DFT results

[DFT (r2SCAN)] Y5Pt2Bi in Amm2 (remark: the magnetic order is undecided): magnetic moment = 0.04 μB per atom